An In atom (bonded to 5 O; to 6 O without the defect; 2.45 Å from the defect) at an O vacancy holding one H (charge +1; as H on metal; the missing O was bonded to 1 In, 1 Ga and 2 Zn; nearest metals Ga at 1.9 Å, Zn at 2.3 Å, Zn at 2.4 Å, In at 2.5 Å and Zn at 3.2 Å) in amorphous InGaZnO4 was studied in HSE06 on r²SCAN geometries (remark: such values missed their lab check, which had only other elements; a learned potential made the glass), where its C_Q(¹¹⁵In) equals -273 MHz.